First-principles data

HLiSZn (#166); DFT (r2SCAN); theoretical lowest direct band-gap energy E_dir 3.796 eV
wurtzite magnesium telluride (#186), [11-20]–[1-100] shear strain: +3%; revPBE0; theoretical lowest direct band-gap energy E_dir 3.993 eV [experiment: unstrained MgTe (β, wurtzite, P63mc): band gap 3.49 eV (direct)]